According to RPBE, silicon-on-tantalum-site plus tantalum monovacancy pair in TaSi₂ (P6₂22) (remark: the same calculation in r2SCAN missed its lab check on diffusion in compounds) has an effective formation energy (stoichiometric crystal at 300 °C) of 4.52 eV.
At the harmonic transition-state theory on RPBE//rev-vdW-DF2 level, *SiCl(CH₃)₂ → *Si(CH₃)₂ + *Cl over Mo(110) (remark: no saddle was found on the path; a reactant or product has no intact minimum) shows a log10 of the backward rate constant in s⁻¹ (300 °C, per site at unit coverages) of 6.7.